First-principles data

Calculations on a 2D sheet of SnMoS4 (space group No. 8) (1 layer) with DFT (LDA) yield an energy of cleavage of 0.45 J m-2.

With PET-OMAD-S+D3(BJ) (machine-learned potential), we obtain for a sheet of beta-GaSe (space group P63/mmc) (2 layers) an energy of cleavage of 0.49 J m-2.

With PET-OMAD-S+D3(BJ) (machine-learned potential), we obtain for a 2D sheet of copper(I) iodide (space group No. 156) (4 layers) an energy of cleavage of 0.56 J m-2.

Calculations on a 2D sheet of zirconium molybdate (space group No. 164) (1 layer) with SevenNet-0+D3(BJ) (machine-learned potential) yield an energy of cleavage of 0.46 J m-2.

With PBE+D3(BJ), we obtain for a 2D sheet of ordered BiSbSe0.5Te2.5 (space group No. 10) (1 layer) (remark: doubtful) an energy of cleavage of 0.41 J m-2.

With SevenNet-l3i5+D3(BJ) (machine-learned potential), we obtain for a 2D sheet of 1T-tin diselenide (2 layers) an energy of cleavage of 0.34 J m-2.

With PBE+D3(BJ), we obtain for a sheet of MgHgI4 (space group P21/m) (1 layer) an energy of cleavage of 0.21 J m-2.

With PBE+D3(BJ), we obtain for a sheet of InSbTe3 (space group R3m) (2 layers) an energy of cleavage of 0.48 J m-2.